Calculated properties

- CaAu2 (Imma, orthorhombic), neutral nitrogen in an interstitial position, 24-atom cell: PBEsol maximum host-atom displacement Δr_max 0.900 Å